Computed values

Calculations on Sn2S3Se (#6) with PBE+D3(BJ) yield a lattice constant a of 5.853 Å, a lattice constant b of 3.708 Å, a lattice constant c of 6.414 Å, a density of 4.921 g/cm³, a mean distance to the nearest neighbour of 2.604 Å and a β of the conventional cell of 90.02 °.

With PBE, we obtain for TaRu (R-3m) (remark: doubtful: it includes the strain energy of another functional's geometry) an energy relative to the P4/mmm structure of 289.4 meV/atom.